DFT results

GGA-PBEsol run on GaInScN₃ [P3m1], -2.4% biaxial strain in the (10-10) plane, other dimensions held finished: effective mass of electrons = 0.40 m_e
r2SCAN+D4 run on LiSbO₃ [R3̄], on the lattice of LiBiO3 finished: effective mass of electrons = 0.41 m_e